Computed values

compound  symmetry  theory  crystallographic density Dx [g/cm³]  energy relative to the most stable decomposition products [meV per atom]  cohesive energy [eV/atom]  N(EF) [per eV per atom]
BaSrNi2P2  P-3m1  r2SCAN  5.35  83  4.22  0.70